formula & symmetry & theory & m$_e$* (DOS) [mₑ] & effective density of states at the conduction band edge at 300 K [per cm³] & energy difference between the first and second conduction bands [eV] & hole effective mass m$_p$* [mₑ] & hole DOS effective mass [mₑ] & effective valence band density of states (300 K) [per cm³] \\
\hline
TiCaS$_3$ & Pnma & DFT (r2SCAN) & 1.5 & 4.7e+19 & 0.00 & 0.37 & 0.36 & 5.4e+18 \\